* lone Cu adatom on the Zn-alloyed Ta(110) surface, with Zn in 25% of top-layer sites: r2SCAN+rVV10 (remark: the added element's arrangement is assumed) nearest-neighbour distance to Zn at the preferred adsorption site 2.40 Å, adsorption height at the most stable site, measured from the clean surface's topmost atom 1.58 Å, Bader charge at the lowest-energy site -0.44 e, magnitude of the Hirshfeld atomic spin population N↑ − N↓ of the adatom at the minimum-energy site 0.00 μ_B
* single Zn adatom on the Zn(0001) surface: r2SCAN+rVV10 d_min(adatom–Zn) at the saddle point of the lowest-energy hopping path 2.71 Å, zTS − z_top(clean) for the lowest-barrier hop 2.47 Å, Bader charge at the saddle point of the lowest-barrier hop 0.01 e, adatom spin moment magnitude (Hirshfeld) at the lowest-barrier hopping saddle point 0.00 μ_B